- WPdNi4 in #216: AM05 (remark: doubtful: it includes the strain energy of another functional's geometry) enthalpy of formation -0.10 eV/atom
- Rb2YScSe2S2 in #10: SevenNet-0 (machine-learned potential) enthalpy of formation -1.73 eV/atom